orthorhombic Ca2PbSnO6 (Pmm2) by PBE → mass per unit volume 5.295 g cm⁻³, mean NN distance 2.112 Å, cell length a 3.871 Å, unit cell dimension b 7.763 Å, c lattice constant 5.239 Å, average Pb-site bond length (5 nearest neighbors) 2.144 Å